Compound & System & Method & Remark & Bond dissociation energy at 0 K [eV] \\
\hline
the gas-phase dissociation Ir(hfac)(CO)2 → Ir(hfac)(CO) + CO & hfac: hexafluoroacetylacetonato & PBE0-D3(BJ)//ωB97X-D3(BJ) & not checked against measurements & 3.13 \\
reaction TaOBr$_{2}$(g) → TaBr$_{2}$(g) + O(g) & - & B2GP-PLYP-D3(BJ)//ωB97X-D3(BJ) & not checked against measurements; a ground state's spin is unsure & 8.30 \\
Ru(CO)$_{4}$(PF$_{3}$) → Ru(CO)$_{4}$ + PF$_{3}$ (gas phase) & - & r2SCAN-D4//ωB97X-D3(BJ) & not checked against measurements & 1.50 \\
gas-phase dissociation CuCp(C2Me2) → CuCp + MeC≡CMe & C2Me2: 2-butyne & B2GP-PLYP-D3(BJ)//ωB97X-D3(BJ) & not checked against measurements & 1.82 \\
gas-phase dissociation MoCp(allyl)(CO)2 → MoCp(CO)2 + allyl & - & B2GP-PLYP-D3(BJ)//ωB97X-D3(BJ) & not checked against measurements & 3.69 \\
the gas-phase dissociation Co(CO)2(NO)(N2) → Co(CO)2(N2) + NO & - & ωB97M-V//ωB97X-D3(BJ) & not checked against measurements; spin-contaminated & 1.64 \\
bond breaking in a free OsF molecule to give neutral Os and F atoms & - & ωB97M-V//ωB97X-D3(BJ) & not checked against measurements; includes a large, rough spin-orbit shift & 4.36 \\
Si(NH$_{3}$)(g) dissociating to Si(g) and NH$_{3}$(g) & - & ωB97M-V//ωB97X-D3(BJ) & not checked against measurements & 0.90 \\